We ran r²SCAN on Ga2ZnRuSc4 (R-3m) and found that its room-temperature resistivity is 38.0 uOhm cm.
We ran r²SCAN on Nb7BaO9 (P4/mmm) and found that its room-temperature resistivity is 36.0 uOhm cm.
When silver subfluoride (Ag2F) (P-3m1) is calculated with r²SCAN, the room-temperature resistivity is 15.0 uOhm cm. Experimentally, it has a resistivity of 90.9 μΩ cm (in the basal plane, 295 K, conductivity, along metallic layers).
When Ru2SrP2 (I4/mmm) is calculated with r²SCAN, the room-temperature resistivity is 23.0 uOhm cm.
When RhAs (Pnma) is calculated with r²SCAN, the room-temperature resistivity is 54.0 uOhm cm.
We ran PBEsol + spin-orbit coupling on Sn4AuNi2 (R-3m) and found that its room-temperature resistivity is 11.0 uOhm cm.
We ran r²SCAN on WRu3 (P-6m2) and found that its room-temperature resistivity is 18.0 uOhm cm.
We ran r²SCAN on ordered Zr0.125Ti0.875N (Fm-3m) and found that its room-temperature resistivity is 20.0 uOhm cm.
We ran r²SCAN on Al3ZnSc4 (R-3m) and found that its room-temperature resistivity is 18.0 uOhm cm.
When Au2AgCu (P4/mmm) is calculated with PBEsol + spin-orbit coupling, the room-temperature resistivity is 3.3 uOhm cm.
We ran PBEsol + spin-orbit coupling on LiLaSn2 (Cmcm) and found that its room-temperature resistivity is 50.0 uOhm cm.
We ran r²SCAN on ZnHf2 (I4/mmm) and found that its room-temperature resistivity is 31.0 uOhm cm.
When eta-Sn4Au (Ccce) is calculated with r²SCAN, the room-temperature resistivity is 32.0 uOhm cm.
When HfGeS (P4/nmm) is calculated with r²SCAN, the room-temperature resistivity is 21.0 uOhm cm.
When L12 Sn3La is calculated with PBEsol + spin-orbit coupling, the room-temperature resistivity is 22.0 uOhm cm. When Sn3La (Pm-3m) is measured, the resistivity is 19.5 μΩ cm (AuCu3 type, single crystal, 300 K, four-probe dc).
We ran r²SCAN on rock-salt InAs (Fm-3m) and found that its room-temperature resistivity is 34.0 uOhm cm.
When rock-salt HfC (Fm-3m) is calculated with r²SCAN, the room-temperature resistivity is 13.0 uOhm cm. In the lab, it shows a resistivity of 45 μΩ cm (rock salt).
When AlCuTm (P-62m) is calculated with r²SCAN, the room-temperature resistivity is 27.0 uOhm cm.
When SnPt2Si2 (P6_3/mmc) is calculated with PBEsol + spin-orbit coupling, the room-temperature resistivity is 14.0 uOhm cm.
We ran PBEsol + spin-orbit coupling on Sn5Ba (P6/mmm) and found that its room-temperature resistivity is 26.0 uOhm cm.
We ran r²SCAN on SrSn (Cmcm) and found that its room-temperature resistivity is 46.0 uOhm cm.
When Sc3Se4 (Cmmm) is calculated with r²SCAN, the room-temperature resistivity is 28.0 uOhm cm.
When BaNi2P2 (I4/mmm) is calculated with r²SCAN, the room-temperature resistivity is 33.0 uOhm cm.
When GaMnGe (P4/nmm) is calculated with PBEsol, the room-temperature resistivity is 88.0 uOhm cm.